Simulation summary

At the DD-PBE0 on HSE06 geometries level, Se substituting for O (SeO) in bixbyite indium oxide (charge +1, spin 1/2, about C1 symmetry, nucleus: In with 6 O at 2.12 to 2.25 Å, 3.51 Å from the atom with the most spin) (remark: this charge is never the stable one; the isotropic part lacks core polarization) shows an isotropic hyperfine coupling constant a_iso for ¹¹⁵In of -52.1 MHz and a ¹¹⁵In dipolar hyperfine coupling T (A∥ = A_iso + 2T) of -1.13 MHz.
At the DFT-HSE06 level, a S–vacancy defect pair (SP–VP) in indium phosphide (InP) (charge +1, spin 1/2, about C1 symmetry, nucleus: In with 2 P at 2.63 to 2.71 Å and 2 In at 3.22 to 3.23 Å, 3.22 Å from the atom with the most spin) (remark: this charge is never the stable one; the isotropic part lacks core polarization) shows an isotropic hyperfine coupling constant a_iso for ¹¹⁵In of -310 MHz and a ¹¹⁵In dipolar hyperfine coupling T (A∥ = A_iso + 2T) of 62.4 MHz.